Calculated properties

Al8Pd3Fe3Li2 (space group Pm-3m, no. 221) was studied in DFT-PBEsol, where its compression modulus equals 135 GPa. Zn2RuRe2P3 (space group Pm, no. 6) was studied in r²SCAN+rVV10, where its E_f equals -0.18 eV/atom. magnesium metaniobate(11-20) surface (space group P3, no. 143) was studied in DFT-r2SCAN, where its E_surf equals 0.97 J m⁻². Al3C2N (space group Cm) was studied in DFT-r2SCAN, where its E_f equals -0.58 eV/atom. PbTcNa2 (space group P4/nmm, no. 129) was studied in DFT-r2SCAN, where its atomic volume equals 26.1 Å³/atom. A (10-14) slab of pure-silica chabazite (silicon(IV) oxide) was studied in r²SCAN+rVV10 (remark: may be polar), where its E_surf equals 1.13 J m⁻². Experiment gives SiO2 (phase not stated) a mean surface energy of 0.3 J/m². Sr5CoP4 (space group Pnma) was studied in DFT-r2SCAN, where its largest atomic magnetic moment equals 1.83 Bohr magnetons, its magnetization equals 0.00 T and its E(lowest non-FM order) − E(FM) equals -69 meV per magnetic atom. Within DFT-r2SCAN, Fe6Mn(10-10) surface (space group P-6m2, no. 187) is found to have an E_surf of 2.08 J m⁻². Within r²SCAN+U+rVV10, MnInO5As (space group P-1, no. 2) is found to have a density ρ of 5.35 g/cm³ and an energy relative to competing phases of 4 meV per atom. Within DFT-r2SCAN, Cs2Pt (space group P-3m1) is found to have a density ρ of 5.55 g/cm³, an energy relative to competing phases of 139 meV per atom and a cohesive energy of the solid of 2.36 eV/atom. RuZr4Si4(111) surface (space group C2/m, no. 12) was studied in DFT-r2SCAN, where its vacuum work function equals 3.89 eV. Within DFT-r2SCAN, ScSiO3 (space group P41212) is found to have an E_f of -3.20 eV/atom. Within DFT-r2SCAN, Ti2ZnTe4 (space group Cm, no. 8) (remark: the magnetic order is undecided) is found to have a magnetic moment of 0.29 Bohr magnetons per atom. Within DFT-r2SCAN, GeIr2O6 (space group Pnnm, no. 58) is found to have an atomic volume of 10.3 Å³/atom. Within DFT-r2SCAN, the (10-11) surface of Hf2Mn3Si (space group P63/mmc) is found to have an E_surf of 2.26 J m⁻². Sn2Sb2O10C2 (space group C2/m, no. 12) was studied in r²SCAN+U+rVV10, where its density ρ equals 4.62 g/cm³.